{"compound": "tetragonal NbTa2B2", "space_group": "P4/mbm, No. 127", "method": "rSCAN", "remark": "doubtful: it includes the strain energy of another functional's geometry", "formation energy referenced to the P4/mbm phases of Nb3B2 and Ta3B2 [meV atom⁻¹]": 3.363}